Calculated properties

[binary-encounter-Bethe (BEB) theory on Hartree-Fock orbitals with an ωB97M-V threshold] gaseous [CuF]2, name: copper monofluoride dimer (remark: not checked against measurements; its ionization threshold is unsure; Hartree-Fock's electronic state may differ from DFT's): electron-impact TICS at 70 eV = 7.27 Å², electron-impact TICS at 100 eV = 7.98 Å², electron-impact TICS at 200 eV = 7.99 Å², electron-impact TICS at 500 eV = 5.93 Å², electron-impact TICS at 1000 eV = 4.01 Å²